With DFT (r2SCAN), we obtain for a neutral Zn vacancy defect (site 1 of 2) in monoclinic Zn3SiGe2N6 [C2/m, monoclinic] (supercell size: 36 atoms) a mean outward shift of the defect site's first shell of neighbours of 0.070 Å and a largest shift of a host atom of 0.167 Å.

With DFT (r2SCAN), we obtain for a neutral La vacancy defect in tetragonal IrLaSi3 [I4mm, tetragonal] (supercell size: 25 atoms) a mean outward shift of the defect site's first shell of neighbours of -0.068 Å and a largest shift of a host atom of 0.140 Å.

With DFT (PBE), we obtain for a neutral Ni antisite on the P site (next to 6 Fe and 3 Ni) in hexagonal NiFeP [P-62m, hexagonal] (supercell size: 27 atoms) a mean outward shift of the defect site's first shell of neighbours of 0.077 Å and a largest shift of a host atom of 0.923 Å.

Calculations on a neutral Hf vacancy defect (site 1 of 2) in orthorhombic ordered Hf0.75Zr0.25O2 [Pmm2, orthorhombic] (supercell size: 24 atoms) with DFT (PBEsol) yield a mean outward shift of the defect site's first shell of neighbours of 0.134 Å and a largest shift of a host atom of 0.175 Å.

With DFT (PBEsol), we obtain for a neutral Mo antisite on the W site in tetragonal ordered W0.5Mo0.5O3 [P4mm, tetragonal] (supercell size: 32 atoms) a mean outward shift of the defect site's first shell of neighbours of -0.010 Å and a largest shift of a host atom of 0.016 Å.

With DFT (PBEsol), we obtain for a neutral Ti vacancy (6-fold site) in Ti3C2Si [P63/mmc] (48-atom cell) a mean outward shift of the defect site's first shell of neighbours of 0.076 Å and a largest shift of a host atom of 0.078 Å.

Calculations on a neutral Si vacancy in TiSi [Cmmm] (32-atom cell) with DFT (PBE) yield a mean outward shift of the defect site's first shell of neighbours of -0.019 Å and a largest shift of a host atom of 0.063 Å.

With DFT (PBE), we obtain for a neutral C vacancy (next to 3 Si) in SnSi4C5 [Imm2] (30-atom cell) a mean outward shift of the defect site's first shell of neighbours of -0.002 Å and a largest shift of a host atom of 0.329 Å.

With DFT (PBEsol), we obtain for a neutral Ga vacancy defect (site 2 of 3) in trigonal ordered In0.25Ga0.75N [P3m1, trigonal] (supercell size: 32 atoms) a mean outward shift of the defect site's first shell of neighbours of 0.164 Å and a largest shift of a host atom of 0.230 Å.

Calculations on a neutral Cs vacancy defect in tetragonal CsSeO4 [I41/amd, tetragonal] (supercell size: 24 atoms) with DFT (PBEsol) yield a mean outward shift of the defect site's first shell of neighbours of 0.091 Å and a largest shift of a host atom of 0.411 Å.

With DFT (PBEsol), we obtain for a neutral S vacancy defect (site 1 of 2) in monoclinic ordered CuInS1.5Se0.5 [C2, monoclinic] (supercell size: 32 atoms) a mean outward shift of the defect site's first shell of neighbours of 0.090 Å and a largest shift of a host atom of 0.636 Å.

With DFT (PBE), we obtain for a neutral Mg vacancy defect in orthorhombic NiMgF4 [Cmmm, orthorhombic] (supercell size: 24 atoms) a mean outward shift of the defect site's first shell of neighbours of 0.167 Å and a largest shift of a host atom of 0.208 Å.

Calculations on a neutral Mo antisite on the Ta site (site 1 of 2) in monoclinic ordered TaW0.5Mo0.5P2 [Cm, monoclinic] (supercell size: 24 atoms) with DFT (r2SCAN) yield a mean outward shift of the defect site's first shell of neighbours of -0.021 Å and a largest shift of a host atom of 0.027 Å.

Calculations on a neutral B antisite on the Al site (site 1 of 3) in trigonal AlBP2 [P3m1, trigonal] (supercell size: 48 atoms) with DFT (r2SCAN) yield a mean outward shift of the defect site's first shell of neighbours of -0.247 Å and a largest shift of a host atom of 0.396 Å.

Calculations on a neutral As antisite on the Ga site in monoclinic ordered Ga0.5Al0.5As [P2/m, monoclinic] (supercell size: 32 atoms) with DFT (PBEsol) yield a mean outward shift of the defect site's first shell of neighbours of 0.098 Å and a largest shift of a host atom of 0.207 Å.

Calculations on a neutral Ru antisite on the Os site in monoclinic Al4RuOs [C2/m, monoclinic] (supercell size: 36 atoms) with DFT (PBEsol) yield a mean outward shift of the defect site's first shell of neighbours of -0.003 Å and a largest shift of a host atom of 0.012 Å.